Calculated properties

| Crystal | Symmetry | Functional | Mean atomic volume [Å³ per atom] |
|---|---|---|---|
| Zn3Ag3AsP2 | P-6 | PET-OMAD-S (machine-learned potential) | 16.7 |